* Sr4AsP3F4 (space group Cm): MS1 (remark: doubtful: it includes the strain energy of another functional's geometry) energy of mixing from SrAsF and SrPF in the Cmcm structure 1.119 meV/atom